crystal  symmetry  system  method  remark  result
COOH_ads → CO2_ads + H_ads on silicon-terminated CoSi2(111)  -  -  harmonic transition-state theory on rev-vdW-DF2  this method missed its lab check on barriers  decadic logarithm of the forward rate coefficient in s⁻¹ at 200 °C 3.9; decadic logarithm of the forward rate coefficient in s⁻¹ at 300 °C 5.6; decadic logarithm of the forward rate coefficient in s⁻¹ at 400 °C 6.7; log₁₀(k_−1/s⁻¹), reverse step, per site with θ = 1 for each reacting adsorbate, T = 300 °C 1.8
gas-phase reaction ZrCl3(OSiMe3) → ZrCl3 + OSiMe3  -  -  PBE0-D3(BJ)  not checked against measurements  reaction enthalpy for bond cleavage at 298 K 545.9 kJ mol⁻¹; ΔS of reaction at T = 298 K and p = 1 bar 179 J/(mol K)
gaseous B(CF3)  -  name: (trifluoromethyl)boron  ωB97M-V without VV10//ωB97X-D3(BJ)  not checked against measurements  rotationally averaged electronic polarisability in the static limit 5.25 Å^3
gaseous W(iPr)Cl5  -  name: pentachloro(isopropyl)tungsten  binary-encounter-Bethe (BEB) theory on Hartree-Fock orbitals with an ωB97M-V threshold  not checked against measurements; Hartree-Fock's electronic state may differ from DFT's  70 eV total electron ionisation (EI) cross-section 26.5 Å²; 100 eV total electron ionisation (EI) cross-section 25.8 Å²; 200 eV total electron ionisation (EI) cross-section 20.3 Å²; 500 eV total electron ionisation (EI) cross-section 11.8 Å²; 1000 eV total electron ionisation (EI) cross-section 7.13 Å²
amorphous SiO2 with 4.1 OH per 100 Å² of surface  -  bis(cyclopentadienyl)ruthenium adsorbed on a full inhibitor layer of (dimethylamino)trimethylsilane (bound by SiMe3(NMe2) + H* → SiC3H9* + C2H7N; 2.8 per nm²), less one molecule per cell,, A = 1.45 nm² per cell  transition-state theory on r2SCAN+rVV10  not checked against measurements; one patch of a glass that a learned potential made; the slab has a lower form; with estimated vibrations  Arrhenius activation energy of molecular desorption at 250 °C 0.58 eV; log₁₀ of the Arrhenius prefactor for desorption of the intact molecule, in s⁻¹, at 250 °C 16.3; log10 k_des (k_des in s⁻¹) for desorption of the intact molecule at 150 °C 9.3; log10 k_des (k_des in s⁻¹) for desorption of the intact molecule at 250 °C 10.7; log10 k_des (k_des in s⁻¹) for desorption of the intact molecule at 350 °C 11.6
gas-phase reaction MoO2Br2 + SiCl(OSiH3)3 → MoO(OSi(OSiH3)3)Br2Cl  -  second reactant: a molecular model of a chloride; surface modeled: silica  ωB97X-D3(BJ)  another of the model's groups binds in the highest saddle, which may lie too low  ΔS‡(298 K, 1 bar) relative to separated reactants on the singlet surface -247.3 J/(mol K); ZPE contribution to ΔH‡ relative to the separated reactants on the singlet surface 6.4 kJ mol⁻¹
gaseous Te(NHMe)2  -  name: bis(methylamido)tellurium  binary-encounter-Bethe (BEB) theory on Hartree-Fock orbitals with an ωB97M-V threshold  not checked against measurements  electron-impact ionization rate constant (Maxwellian EEDF, Te = 2 eV) 8.6e-16 m³/s; electron-impact ionization rate constant (Maxwellian EEDF, Te = 3 eV) 5.1e-15 m³/s; electron-impact ionization rate constant (Maxwellian EEDF, Te = 5 eV) 2.7e-14 m³/s; electron-impact ionization rate constant (Maxwellian EEDF, Te = 10 eV) 1.2e-13 m³/s
the aqueous half-reaction [Fe(C2H7NO)(H2O)5]³⁺ + e⁻ ⇌ [Fe(C2H7NO)(H2O)4]²⁺ + H2O  -  ligand, in any protonation state: ethanolamine  ωB97M-V/SMD//B3LYP-D4 with 12 explicit outer waters  the method's mean absolute error on like measurements is 0.19 V  E° vs SHE 1.03 V
dissociation of adsorbed CH3N into adsorbed CH3 and N on Co(0001)  -  -  harmonic transition-state theory on optB88-vdW//rev-vdW-DF2  the same calculation in rev-vdW-DF2 missed its lab check on barriers  decadic logarithm of the forward rate coefficient in s⁻¹ at 200 °C -2.7; decadic logarithm of the forward rate coefficient in s⁻¹ at 300 °C 0.1; decadic logarithm of the forward rate coefficient in s⁻¹ at 400 °C 2.0; log₁₀(k_−1/s⁻¹), reverse step, per site with θ = 1 for each reacting adsorbate, T = 300 °C 1.1
the reactant complex of the gas-phase reaction MoOF4 + cyclo[NHSiH2NHSiH2] → MoO(NHSiH2NHSiH2F)F3  -  singlet; second reactant: a molecular model of a silazane ring of two Si; surface modeled: silicon nitride  PW6B95-D3(BJ)//ωB97X-D3(BJ)  not checked against measurements; a structure keeps a stray imaginary mode  enthalpy relative to the separated reactants at 298 K -77.7 kJ mol⁻¹
ScAl  Pm-3m  Cl_i defect  RPBE  not checked against measurements  E_f − E_f,min for Cl sites, Sc-rich limit bounded by zero native defect formation energy 1.53 eV; E_f − E_f,min for Cl sites, Al-rich limit bounded by zero native defect formation energy 0.84 eV; formation energy above that of the most favorable Cl site, for chemical potentials at the middle of their allowed range 1.11 eV
zinc-blende BP  -  Ti_i defect  DD-RSH-CAM  a lower state may be missing; this method missed its lab check  most positive stable charge 2 e; lowest charge state that is stable -1 e